Computed values

According to transition-state theory on rev-vdW-DF2//r2SCAN+rVV10, benzoic acid adsorbed on amorphous SiO2 with 4.1 OH per nm² (1.45 nm² cell) (remark: not checked against measurements; one patch of a glass that a learned potential made; the slab has a lower form) has a Arrhenius activation energy of molecular desorption (250 °C) of 1.26 eV, a log10 of the rate constant of molecular desorption in s⁻¹ (150 °C) of 4.2, a log10 of the rate constant of molecular desorption in s⁻¹ (250 °C) of 7.1, a log10 of the rate constant of molecular desorption in s⁻¹ (350 °C) of 9.0 and a log10 of the rate constant of molecular desorption in s⁻¹ (450 °C) of 10.4.
At the transition-state theory on optB88-vdW//r2SCAN+rVV10 level, RuO4 adsorbed on a full inhibitor layer of acetylacetone (enol) (bound by Hacac → C5H7O2* + ½ H2; 2.5 per nm²) on bare Ru(0001) (1.57 nm² cell) (remark: not checked against measurements; its electronic state is in doubt; with estimated vibrations) shows a Arrhenius activation energy of molecular desorption (250 °C) of 1.54 eV, a log10 of the rate constant of molecular desorption in s⁻¹ (150 °C) of -0.7, a log10 of the rate constant of molecular desorption in s⁻¹ (250 °C) of 2.9 and a log10 of the rate constant of molecular desorption in s⁻¹ (350 °C) of 5.2.
According to transition-state theory on rev-vdW-DF2//r2SCAN+rVV10, MoO2Cl2 adsorbed on a full inhibitor layer of butanoic acid (bound by nPrCOOH + NH2* → C4H7O2* + NH3; 4.3 per nm²) on a-Si3N4 with 4.3 NH2/nm² and 4.3 NH/nm² (1.16 nm² cell) (remark: not checked against measurements; one patch of a glass that a learned potential made; the slab has a lower form; with estimated vibrations) has a Arrhenius activation energy of molecular desorption (400 °C) of 0.75 eV, a log10 of the rate constant of molecular desorption in s⁻¹ (250 °C) of 10.3, a log10 of the rate constant of molecular desorption in s⁻¹ (400 °C) of 11.9 and a log10 of the rate constant of molecular desorption in s⁻¹ (550 °C) of 12.9.
According to transition-state theory on r2SCAN+rVV10, trichloro(cyclopentadienyl)hafnium adsorbed on a full inhibitor layer of (dimethylamino)trimethylsilane (bound by SiMe3(NMe2) → SiC5H14N* + ½ H2; 2.0 per nm²), less one molecule per cell, on clean W(110) (1.48 nm² cell) (remark: not checked against measurements; with estimated vibrations) has a Arrhenius activation energy of molecular desorption (250 °C) of 3.07 eV, a log10 of the prefactor of molecular desorption in s⁻¹ (250 °C) of 18.7, a log10 of the rate constant of molecular desorption in s⁻¹ (150 °C) of -18.0, a log10 of the rate constant of molecular desorption in s⁻¹ (250 °C) of -11.0 and a log10 of the rate constant of molecular desorption in s⁻¹ (350 °C) of -6.2.